Relaxed structures from a DFT study of interstitial H near the interface of SiO2 on GaN(1-100)

They can include metastable forms and reference structures, such as a clean host or a free molecule. Learned potentials proposed many of the starting structures, and made any amorphous part.

A periodic cell (Ga160H9N160O140Si70, charge +1), relaxed in HSE06:
539
Lattice="12.7344 10.3688 0 -12.7344 10.3688 0 -0.7418 0.9081 25.2844" pbc="T T T"
N -1.843 4.703 0.416
N -1.839 15.077 0.418
Ga -1.832 2.729 0.59
N 4.579 4.838 0.628
Ga 1.394 8.052 0.604
N -1.881 9.893 0.648
N 10.85 9.894 0.648
N -11.271 10.041 0.6
N 1.463 10.042 0.604
Ga -1.83 13.105 0.59
N 4.575 15.212 0.63
Ga 1.394 18.421 0.6
Ga 1.405 2.795 0.682
N -5.021 4.614 0.699
N 1.397 4.75 0.668
Ga -1.802 7.94 0.651
Ga -4.995 8.022 0.697
Ga 7.738 8.022 0.697
Ga 1.405 13.174 0.684
N -5.019 14.984 0.699
N 1.397 15.126 0.67
Ga -1.803 18.31 0.651
Ga -8.181 8.062 0.802
Ga 4.553 8.06 0.803
N -8.11 10.016 0.828
N 4.622 10.014 0.829
Ga -8.137 13.249 0.798
Ga 4.595 13.256 0.798
N -5.034 9.991 0.907
N 7.695 9.991 0.907
Ga -5 13.07 0.936
Ga 7.73 13.07 0.936
Ga -0.26 5.427 1.448
Ga -0.215 0.238 1.49
Ga -3.399 5.365 1.539
Ga -0.218 10.617 1.483
Ga -3.395 15.737 1.54
Ga -0.252 15.808 1.463
N -0.223 2.187 1.568
Ga -6.564 5.431 1.648
Ga 6.175 5.428 1.647
Ga 2.977 5.484 1.575
N -3.388 7.314 1.629
N -0.183 7.38 1.593
N -0.223 12.566 1.573
Ga 2.97 15.864 1.588
N -3.392 17.686 1.627
N -0.184 17.759 1.588
N -6.573 7.374 1.687
N 2.919 7.426 1.679
N 6.157 7.372 1.689
Ga -9.747 10.649 1.685
Ga -3.386 10.587 1.72
Ga 9.346 10.585 1.719
Ga 2.992 10.66 1.681
N -3.328 12.53 1.725
N 9.402 12.529 1.723
N -9.751 12.6 1.678
N 2.984 12.61 1.683
N 2.921 17.803 1.672
Ga -6.585 10.64 1.833
Ga 6.147 10.642 1.835
N -6.618 12.579 1.831
N 6.112 12.58 1.833
N -0.249 4.77 3.33
N -0.233 15.181 3.345
Ga -0.237 2.806 3.403
N -3.39 4.777 3.416
N 2.99 4.795 3.417
Ga -0.212 8.015 3.421
N -0.202 9.98 3.374
Ga -0.234 13.227 3.402
N -3.385 15.151 3.417
N 2.975 15.204 3.431
Ga -0.202 18.386 3.422
N -0.205 20.354 3.376
Ga -3.37 2.823 3.515
Ga 2.982 2.837 3.493
Ga -9.793 8.035 3.499
Ga -6.573 8.004 3.521
Ga -3.385 7.974 3.463
Ga 2.949 8.034 3.5
Ga 6.16 8.003 3.522
Ga 9.348 7.976 3.462
N -3.376 9.933 3.526
N 9.346 9.933 3.523
N -9.77 9.995 3.5
N 2.959 9.992 3.5
Ga -3.361 13.198 3.517
Ga 2.978 13.257 3.491
N -6.578 15.173 3.492
N 6.152 15.178 3.492
N -6.58 9.953 3.608
N 6.141 9.953 3.611
Ga -6.577 13.222 3.603
Ga 6.149 13.229 3.604
Ga 1.35 5.355 4.248
Ga -1.798 5.415 4.339
Ga 1.351 10.712 4.29
Ga -1.791 15.806 4.343
Ga 1.352 15.814 4.336
N -1.779 2.176 4.406
N 1.357 2.232 4.383
Ga -4.969 5.425 4.388
Ga 4.556 5.439 4.394
N 1.357 7.336 4.384
N -8.193 7.404 4.425
N -4.968 7.37 4.421
N -1.771 7.367 4.391
N 4.534 7.387 4.427
N 7.76 7.37 4.421
Ga -11.382 10.628 4.372
Ga -1.77 10.605 4.378
Ga 10.958 10.588 4.377
N -4.955 12.56 4.447
N -1.768 12.56 4.41
N 1.356 12.637 4.36
N 7.771 12.56 4.447
Ga -4.962 15.794 4.388
Ga 4.55 15.829 4.398
N -1.778 17.754 4.388
N 1.356 17.765 4.413
Ga -8.189 10.612 4.454
Ga -4.961 10.6 4.451
Ga 4.538 10.629 4.456
Ga 7.767 10.6 4.451
N -8.189 12.567 4.454
N 4.533 12.582 4.458
H 1.379 9.231 6.097
Ga -1.812 2.806 6.231
Ga 1.363 2.846 6.221
N -4.981 4.787 6.231
N -1.827 4.763 6.19
N 4.591 4.772 6.229
N 1.363 4.881 6.198
Ga -1.785 8.009 6.227
N -11.366 9.99 6.213
N -1.775 9.962 6.223
N 10.95 9.974 6.225
N 1.369 10.232 6.191
Ga -1.798 13.222 6.232
Ga 1.363 13.233 6.215
N -4.963 15.156 6.231
N -1.796 15.172 6.196
N 1.364 15.182 6.19
N 4.558 15.183 6.236
Ga -1.779 18.386 6.234
Ga 1.37 18.398 6.25
Ga 1.371 7.286 6.264
Ga -8.188 8.026 6.268
Ga -4.976 8.012 6.257
Ga 4.553 8.019 6.261
Ga 7.759 8.012 6.257
N -8.188 9.979 6.276
N -4.971 9.963 6.274
N 4.538 9.968 6.274
N 7.755 9.963 6.274
Ga -8.162 13.187 6.269
Ga -4.961 13.201 6.27
Ga 4.558 13.235 6.27
Ga 7.761 13.201 6.271
N -9.785 12.587 7.148
Ga -0.216 15.81 7.148
Ga 2.951 15.816 7.139
N -0.214 2.214 7.156
Ga -0.305 5.333 7.201
Ga 3.04 5.337 7.191
Ga -3.399 5.42 7.157
N -0.238 7.318 7.227
N 2.989 7.323 7.224
N -6.585 7.385 7.167
N -3.366 7.373 7.155
N 6.146 7.378 7.166
Ga -9.787 10.616 7.164
Ga -6.578 10.603 7.165
Ga -3.374 10.607 7.158
Ga 6.154 10.61 7.162
Ga 9.358 10.601 7.161
Ga -0.253 10.663 7.182
Ga 2.996 10.671 7.189
N -6.562 12.56 7.168
N -3.371 12.563 7.181
N -0.22 12.598 7.158
N 2.956 12.604 7.15
N 6.157 12.567 7.163
N 9.348 12.557 7.186
Ga -6.548 15.795 7.156
Ga -3.373 15.798 7.155
Ga 6.161 15.805 7.153
N -3.37 17.749 7.157
N -0.199 17.761 7.203
N 2.952 17.768 7.201
Ga -0.206 20.98 7.159
Ga -0.228 2.809 9.004
N -3.382 4.783 8.998
N -0.227 4.766 9.025
N 2.962 4.767 9.006
Ga -6.589 8.016 9.009
Ga -3.363 8.015 8.99
Ga 6.144 8.015 9.008
N -9.777 9.978 8.991
N -6.584 9.965 8.985
N -3.376 9.971 8.987
N -0.203 9.962 8.981
N 2.954 9.967 8.982
N 6.141 9.965 8.982
N 9.349 9.971 8.99
Ga -9.77 13.178 8.992
Ga -6.563 13.205 8.998
Ga -3.387 13.205 9.022
Ga -0.224 13.226 8.989
Ga 2.961 13.228 8.978
Ga 6.163 13.212 8.994
Ga 9.339 13.199 9.026
N -6.562 15.161 8.993
N -3.378 15.156 8.996
N -0.22 15.177 8.991
N 2.953 15.18 8.972
N 6.168 15.165 8.991
Ga -3.365 18.385 8.99
N -0.207 20.342 8.99
Ga -0.178 8.015 9.071
Ga 2.954 8.023 9.072
Ga -0.182 18.39 9.058
Ga 2.957 18.399 9.06
N -1.809 2.193 9.948
N 1.369 2.167 9.872
Ga -4.969 5.404 9.94
Ga 1.37 5.445 9.924
Ga 4.572 5.436 9.896
N -4.967 7.357 9.86
N 7.763 7.357 9.86
Ga -11.356 10.571 9.945
Ga -8.178 10.587 9.913
Ga -4.993 10.623 9.876
Ga -1.79 10.61 9.914
Ga 1.378 10.588 9.936
Ga 4.553 10.595 9.913
Ga 7.735 10.623 9.876
Ga 10.94 10.602 9.915
N -8.16 12.547 9.873
N -1.796 12.57 9.939
N 1.369 12.551 9.857
N 4.562 12.555 9.865
Ga -4.961 15.773 9.941
Ga 1.37 15.836 9.912
Ga 4.558 15.815 9.879
Ga -1.818 5.408 9.972
N -8.183 7.396 9.98
N -1.779 7.364 9.952
N 4.548 7.388 9.98
N -4.988 12.58 9.952
N 7.736 12.58 9.951
Ga -1.805 15.788 9.955
N -1.782 17.741 9.952
N 1.4 7.392 10.075
N 1.4 17.778 10.08
Ga -4.961 8.033 11.647
Ga 7.773 8.032 11.647
Ga 1.376 13.242 11.641
Ga 1.376 2.865 11.651
N 1.362 4.83 11.726
N 4.566 4.798 11.69
N -8.201 9.956 11.73
N -5.01 9.977 11.671
N -1.784 9.951 11.722
N 4.53 9.956 11.725
N 7.719 9.977 11.671
N 10.947 9.952 11.727
Ga -8.176 13.209 11.676
Ga 4.553 13.214 11.669
N 1.362 15.204 11.716
N 4.561 15.171 11.677
Ga -1.797 2.843 11.789
N -4.948 4.774 11.797
N -1.831 4.792 11.814
Ga -8.158 8.022 11.85
Ga -1.776 8.003 11.779
N -11.349 9.93 11.765
N 1.384 9.928 11.751
Ga -5.018 13.2 11.818
Ga -1.792 13.218 11.78
Ga 7.711 13.2 11.817
N -4.945 15.143 11.799
N -1.827 15.165 11.803
Ga -1.776 18.373 11.779
Ga 4.576 8.022 11.852
Ga 1.413 8.011 12.027
Ga 1.412 18.381 12.023
N -9.782 12.593 12.521
N 2.949 12.593 12.515
N -0.166 2.145 12.618
N -6.482 7.33 12.607
N 6.25 7.329 12.607
N -3.413 7.42 12.647
Ga -3.408 10.58 12.592
Ga 9.323 10.578 12.594
N -3.393 12.513 12.639
N -0.163 12.514 12.611
N 9.333 12.511 12.642
N -3.415 17.789 12.648
Ga 2.987 5.406 12.665
Ga -6.597 10.542 12.667
Ga -0.201 10.546 12.691
Ga 6.134 10.543 12.666
Ga -9.772 10.611 12.722
Ga 2.959 10.614 12.715
N -6.638 12.505 12.726
N 6.09 12.505 12.722
Ga -6.582 15.742 12.662
Ga 6.145 15.743 12.654
Ga 2.985 15.778 12.657
Ga -0.204 20.912 12.698
Ga -3.397 5.439 12.82
Ga -0.215 5.365 12.76
Ga -0.213 15.737 12.752
Ga -3.39 15.809 12.816
N -0.241 7.321 12.907
N -0.243 17.691 12.908
N 3.1 7.366 13.103
N 3.103 17.735 13.103
H -3.363 12.783 13.622
H 9.359 12.78 13.626
O 2.884 4.439 14.16
O -6.635 9.53 14.183
O 6.092 9.53 14.181
O -3.572 9.771 14.184
O 9.155 9.77 14.186
H -9.847 10.275 14.203
H 2.876 10.269 14.194
Si 0.039 13.127 14.245
Si -9.839 13.223 14.166
Si 2.893 13.225 14.16
O -0.183 14.706 14.247
O -6.745 14.768 14.184
O 2.883 14.809 14.151
O 5.984 14.769 14.176
Si 0.039 2.757 14.251
O -0.182 4.336 14.255
Si -6.359 7.961 14.254
Si 6.373 7.962 14.254
Si -3.517 8.179 14.254
O -0.223 9.611 14.259
Si -6.976 13.199 14.335
Si 5.754 13.201 14.33
Si -3.519 18.547 14.255
O -0.228 19.979 14.267
Si -0.584 8.077 14.515
Si -0.586 18.444 14.516
O -3.276 5.044 14.595
O -3.272 15.413 14.591
O 1.509 2.291 14.78
O -8.461 12.713 14.816
O 1.508 12.662 14.776
O 4.27 12.713 14.812
O -7.521 7.07 14.936
O 5.21 7.071 14.936
Si 3.636 7.482 14.889
O -4.903 7.598 14.885
O 7.828 7.598 14.886
O -2.128 7.756 14.933
Si 3.638 17.848 14.887
O -2.131 18.124 14.934
O -1.085 1.929 15.057
O -1.083 12.299 15.054
O -6.069 12.518 15.446
O 6.662 12.522 15.442
O -9.035 8.912 15.681
O 3.698 8.915 15.681
O 2.848 6.451 15.84
O 0.162 7.39 15.759
O 2.852 16.816 15.84
O 0.159 17.753 15.759
Si -3.383 4.719 16.165
Si -3.378 15.089 16.163
O -4.843 4.143 16.505
O -4.837 14.509 16.502
Si -1.372 2.306 16.599
O -2.358 3.549 16.594
Si -1.368 12.675 16.597
O -2.351 13.921 16.593
Si -5.466 13.079 16.83
Si 7.263 13.08 16.828
O 8.245 11.864 17.149
O -4.486 11.862 17.151
O 0.027 2.732 17.265
O -3.134 5.88 17.257
Si -8.835 9.161 17.288
Si 3.898 9.163 17.29
O 0.032 13.099 17.264
O -3.133 16.25 17.256
Si 0.096 7.589 17.379
O -1.959 11.414 17.405
O 10.772 11.413 17.407
Si 0.096 17.955 17.379
Si 2.784 6.416 17.472
Si 2.786 16.783 17.472
O 0.399 9.162 17.586
O -9.941 10.29 17.642
O 2.792 10.291 17.645
O 0.4 19.529 17.583
O 1.244 6.588 17.929
O 1.246 16.955 17.928
O -9.104 7.706 17.96
O 3.629 7.707 17.959
O -7.451 9.629 18.009
O 5.282 9.63 18.011
O 3.416 5.098 18.149
O -6.432 13.341 18.078
O 6.296 13.338 18.076
O -1.255 7.287 18.185
Si -3.369 11.457 18.198
Si 9.361 11.459 18.198
O 3.417 15.465 18.151
O -1.253 17.655 18.187
Si -11.293 9.989 18.48
Si 1.441 9.991 18.483
Si -2.62 6.548 18.628
Si -2.62 16.918 18.627
Si 0.435 2.509 18.81
O -3.696 10.034 18.801
O 9.03 10.037 18.802
Si 0.436 12.879 18.81
O 1.649 3.465 19.119
O -3.792 7.526 19.145
O -11.918 11.338 19.055
O 0.816 11.34 19.059
O 1.648 13.836 19.122
O -3.792 17.897 19.142
Si 3.105 4.035 19.339
O -3.312 12.61 19.332
O 9.421 12.613 19.33
Si 3.104 14.403 19.342
O -8.577 13.195 19.389
O 4.154 13.192 19.392
Si -6.995 12.941 19.527
Si 5.737 12.94 19.527
Si -7.104 9.859 19.603
Si 5.63 9.859 19.605
O 1.844 9.015 19.68
O 1.845 19.383 19.677
O -0.777 2.939 19.763
Si -4.177 8.916 19.841
Si 8.555 8.916 19.841
O -6.694 11.4 19.839
O 6.041 11.399 19.841
O -0.779 13.31 19.76
O -2.302 5.614 19.936
O -2.303 15.984 19.936
O -5.79 9 20.047
O 6.942 8.997 20.049
Si -2.132 2.401 20.428
Si -2.131 12.77 20.429
O -8.418 9.575 20.527
O 4.315 9.577 20.528
O -6.346 13.796 20.747
O 6.388 13.797 20.744
O 3.126 4.697 20.802
Si -9.813 8.79 20.838
Si 2.921 8.79 20.84
O 3.128 15.065 20.805
O 3.322 7.251 20.924
O 3.321 17.618 20.923
O -1.835 11.293 20.972
O 10.897 11.29 20.967
O -4.567 5.333 21.161
O 5.482 5.829 21.228
O -3.309 9.114 21.212
O 9.424 9.112 21.212
O -4.568 15.702 21.162
O 5.482 16.199 21.23
Si -2.968 5.086 21.322
Si -2.968 15.456 21.323
O -2.636 3.507 21.483
Si 3.884 5.898 21.525
O -2.636 13.877 21.483
Si -6.042 15.164 21.544
Si 6.693 15.164 21.543
Si 3.884 16.267 21.527
O -0.675 8.995 21.782
Si -2.019 9.919 21.795
O -0.677 19.364 21.779
Si -2.021 20.288 21.793
O -10.672 9.166 22.143
O 2.062 9.165 22.146
O -2.39 5.767 22.711
O -2.39 16.136 22.712
Si 0.584 9.298 22.79
Si 0.584 19.666 22.788
O 3.491 5.798 23.105
O -12.42 10.882 23.119
O 0.313 10.882 23.122
O 3.491 16.168 23.107
O -6.03 15.059 23.169
O 6.707 15.058 23.168
O -2.209 10.42 23.315
O 10.524 10.424 23.312
O -4.521 11.046 23.832
O 8.21 11.044 23.834
O -7.304 11.074 23.895
O 5.427 11.073 23.894
O -10.104 11.266 23.852
O 2.629 11.267 23.854
O -4.462 6.617 23.958
O -4.461 16.986 23.957
Si -2.858 6.467 24.101
O -7.102 6.827 24.14
O 5.633 6.828 24.14
Si -2.856 16.839 24.103
O 0.555 8.441 24.156
O 0.555 18.808 24.152
Si -5.833 5.862 24.251
Si -2.989 11.405 24.286
Si 9.744 11.405 24.286
Si -11.637 11.664 24.26
Si 1.096 11.665 24.262
Si -5.832 16.232 24.251
O -2.647 2.598 24.368
O 0.79 2.856 24.367
Si 4.043 6.624 24.364
O -2.283 7.917 24.384
O -2.641 12.965 24.371
O 0.788 13.226 24.372
Si 4.042 16.996 24.366
O -2.288 18.292 24.379
O -9.256 8.102 24.526
O 3.472 8.096 24.531
H -5.687 8.736 24.468
H 7.035 8.738 24.468
Si -5.872 11.542 24.547
Si 6.859 11.54 24.547
Si -8.701 11.674 24.502
Si 4.032 11.675 24.502
O -8.654 13.266 24.546
O 4.078 13.266 24.548
O -5.78 13.113 24.662
O 6.948 13.111 24.662
H 0.688 5.99 24.986
H 0.687 16.368 24.989
